r2SCAN+U+rVV10 shifted to the HSE06 gap gives triclinic F1 Mn5 O9 (P1) a refractive index extrapolated to infinite wavelength of 2.41, an electronic part of the relative permittivity (εel) of 5.79, a refractive index at 589 nm of 2.61, a double refraction at long wavelengths of 0.515, a refractive-index anisotropy at 589 nm of 0.688 and a direct absorption onset at α = 1 μm⁻¹ of 2.31 eV.
r2SCAN+rVV10 predicts that tetragonal Br2 La1 O2 Pu1 (P4mm) has a 5d-projected electron count per La site in the occupied bands of 1.2, a mean energy of the filled lanthanum 5d states measured from the valence band edge of -4.97 eV, a 4f-projected electron count per La site in the occupied bands of 0.2, a mean energy of the filled lanthanum 4f states measured from the valence band edge of -4.04 eV, a 6d-projected electron count per Pu site in the occupied bands of 1.2 and a mean energy of the filled plutonium 6d states measured from the valence band edge of -5.00 eV.
r2SCAN+U gives monoclinic Ca1 O4 V2 (P21/m) an electron effective mass me* at 5° from c of 2.4 mₑ and a me* at 5° from the (100) plane normal of 24 mₑ.
r2SCAN meta-GGA predicts that K2HgCl2F2 (Pbam) has an E_form of -2.03 eV/atom.